Computed values

- Au1 Br2 Cl1 Na2 Rb2 (P2/m, monoclinic): DFT-PBEsol volume 33.1 Å³ per atom